SrO4 [No. 10] by DFT (LDA) -> density of states within about 0.2 eV of the Fermi level 1.162 states/eV per atom